Computed values

HSE06 on r2SCAN geometries gives an O atom (bonded to 2 In and 1 Ga; 2.90 Å from the defect) at an O vacancy holding one H (charge -1; as H on metal; the missing O was bonded to 1 In and 2 Ga; nearest metals In at 1.8 Å, Ga at 1.8 Å, Ga at 2.4 Å, Zn at 2.8 Å and In at 2.9 Å) in amorphous In-Ga-Zn oxide (In:Ga:Zn = 2:3:1) (remark: such values missed their lab check; a learned potential made the glass; metals trap two of the electrons, and in HSE06 such forms are almost never as stable as charge +1) an oxygen-17 quadrupolar coupling C_Q of 5.73 MHz.